| Crystal | System | Theory | Remark | Core-level Hf 4f7/2 binding energy (from the vacuum level of the adsorbate-free surface, calibrated to one measured line) [eV] |
|---|---|---|---|---|
| clean (001)-oriented monoclinic HfO2 surface | surface Hf atom (bonded to 6 O; 0.8 Å below the adsorbate-free surface's top heavy atom) beside intact adsorbed CHF3, adsorbed at a surface density of 0.95 × 10¹⁴ per cm² | HSE06 ΔSCF on r2SCAN+rVV10 geometries | its lab check passed, but had no case like this; the surface is metastable, as it has a lower form; its calibration, in a metal, may not carry over; a bond of the surface opens; less sure for a transition metal in a compound | 21.89 |